Compound, Space group, Case, Functional, Remark, Result
clean Ru(0001), -, "reaction SiH2(NEt2)2 → C8H21N2Si* + H* (by C-H scission; SiH2(NEt2)2 = bis(diethylamino)silane) at a full inhibitor layer of (dimethylamino)trimethylsilane (bound by SiMe3(NMe2) → SiC5H14N* + ½ H2; 1.9 per nm²), simulation cell cross-section 1.57 nm²", r2SCAN+rVV10, "not checked against measurements; the inhibitors move aside, over an unknown barrier", reaction energy (from the separated reactants to the adsorbed products) -0.45 eV
InGaZnO₄ in the amorphous state, -, "In atom (with a share of the trapped electrons; neighbours O at 2.18, 2.18, 2.27 and 2.27 Å; H at 2.28 Å; nearest metal Zn at 2.86 Å; 1.87 Å from the defect) at an O vacancy holding one H (charge -1; as H on metal; the missing O was bonded to 1 In, 1 Ga and 1 Zn; nearest metals In at 1.9 Å, Ga at 2.1 Å, Zn at 2.1 Å, Ga at 2.8 Å and Ga at 3.2 Å)", HSE06 ΔSCF on r2SCAN geometries, "not checked against measurements; a learned potential made the glass; it may ionize in a larger cell; metals trap two of the electrons, and in HSE06 such forms are almost never as stable as charge +1; without the cell's charged background, about 0.2 eV higher per unit of positive charge", core-level In 3d binding-energy shift (relative to its element's mean in the defect-free film) -1.14 eV
diamond cubic Si, Fd-3m, "B on Si's site next to interstitial C, charge 0, spin 1/2, about C2v symmetry, nucleus: Si with 1 B at 2.04 Å and 3 Si at 2.34 to 2.39 Å, 2.97 Å from the atom with the most spin, mean of 2 alike", PBEsol on HSE06 geometries, -, net spin on the atom (in its Voronoi cell) 0.054 electrons
acetylacetone (enol) adsorbed on amorphous SiO2 with 4.1 F per nm², -, "coverage 0.69 per nm², intact", r2SCAN+rVV10, "one small patch, and a learned potential made the glass; the surface is metastable, as it has a lower form", shortest nonbonded distance from adsorbate O to surface F 2.90 Å
dissociation step *CHOH → *CH + *OH on the (321) facet of Mo, -, -, rev-vdW-DF2, not checked against measurements, reaction energy (each species adsorbed separately) -2.31 eV
Si vacancy with added 3 H near the interface of SiO2 on the polar faces of 4H-SiC, -, "3.2 Å from the SiO₂/4H-SiC(0001) Si-face interface (interface 1), on the 4H-SiC side", HSE06, one site in one model; this method missed its lab check, isotropic C-13 hyperfine coupling of the atom with the most spin (charge state 0) 83.1 MHz
bare monoclinic HfO2(001), -, "O atom (in C2H5O; bonded to C, and to 2 Hf of the surface) of reacted EtOH (split into C2H5O (on Hf) and H (on O)), coverage 0.95 per nm²", r2SCAN ΔSCF on r2SCAN+rVV10 geometries, "its lab check passed, but had no case like this; the surface is metastable, as it has a lower form; other products may be lower", "core-level O 1s binding energy (from the vacuum level of the adsorbate-free surface, calibrated to one measured line) 537.24 eV; core-level O 1s binding-energy shift (relative to the substrate's own line) 1.19 eV; initial-state part of the O 1s shift (relative to the substrate's own line) 0.57 eV; final-state (screening) part of the O 1s shift (relative to the substrate's own line) 0.62 eV"